Computed values

[vdW-DF] CrSi in P213, +3% biaxial strain in the (110) plane, other dimensions held (remark: doubtful: the average over energy may be far from the value at the Fermi level itself, and can even change the other way): density of states within about 0.2 eV of the Fermi level = 1.135 states/eV per atom
[r2SCAN meta-GGA] Mo5Ni4 in I4/mmm: density of states within about 0.2 eV of the Fermi level = 0.839 states/eV per atom
[r2SCAN meta-GGA] TaRuNi4 in F-43m: density of states within about 0.2 eV of the Fermi level = 0.945 states/eV per atom, spin polarisation near the Fermi level = -26.02 %, shear modulus (Hill average) = 129.3 GPa, Young's modulus (Hill average) = 331.5 GPa, elastic constant C11 = 417.3 GPa, elastic constant C12 = 171.1 GPa
[M11-L] ZrTaW2C4 in C2/m, under an applied pressure of 1.5 GPa: density of states within about 0.2 eV of the Fermi level = 0.227 states/eV per atom
[DFT (PBEsol)] Ti3Co5 in Cmmm, [001] axis strained uniaxially by -0.5%: density of states within about 0.2 eV of the Fermi level = 0.664 states/eV per atom, spin polarisation near the Fermi level = -13.48 %, largest spin moment on one atom = 0.364 μB, energy relative to the unstrained cell = 0.285 meV/atom, uniaxial stress, positive in tension = -0.960 GPa
[r2SCAN meta-GGA] Li8Sn in I4/mmm: density of states within about 0.2 eV of the Fermi level = 0.325 states/eV per atom, elastic constant C11 = 40.01 GPa, elastic constant C12 = 2.48 GPa, elastic constant C13 = 7.11 GPa, elastic constant C33 = 52.14 GPa, elastic constant C44 = 12.19 GPa
[DFT (PBEsol)] Pt4GeTe5 in R-3m: density of states within about 0.2 eV of the Fermi level = 0.445 states/eV per atom, shear modulus (Hill average) = 39.95 GPa, Young's modulus (Hill average) = 107.0 GPa, elastic constant C11 = 165.2 GPa, elastic constant C12 = 72.27 GPa, elastic constant C13 = 97.01 GPa
[DFT (PBEsol)] Sc2Al in P63/mmc, +0.5% (10-10) biaxial strain: density of states within about 0.2 eV of the Fermi level = 1.318 states/eV per atom, energy relative to the unstrained cell = 0.447 meV/atom, mean in-plane stress, positive in tension = 0.713 GPa
[DFT (PBEsol)] Fe2Co5Ni3 in P3m1, on the lattice of Ru2Co5Ni3: density of states within about 0.2 eV of the Fermi level = 1.053 states/eV per atom, spin polarisation near the Fermi level = -66.24 %, largest spin moment on one atom = 2.434 μB
[r2SCAN+SOC] CdI2-type PdTe2, (10-10) biaxial strain, ε_∥ = +3%, ε_⊥ = 0: density of states within about 0.2 eV of the Fermi level = 0.472 states/eV per atom, mean Fermi velocity = 5.445 10⁵ m/s, energy relative to the unstrained cell = 13.73 meV/atom, mean in-plane stress, positive in tension = 2.685 GPa
[DFT (PBEsol)] CaAgS2 in P4/mmm: density of states within about 0.2 eV of the Fermi level = 0.324 states/eV per atom, mean Fermi velocity = 6.652 10⁵ m/s
[DFT (PBEsol)] CoPtFe6 in P-6m2 (remark: not the ground state): density of states within about 0.2 eV of the Fermi level = 1.280 states/eV per atom, spin polarisation near the Fermi level = -65.58 %, largest spin moment on one atom = 2.643 μB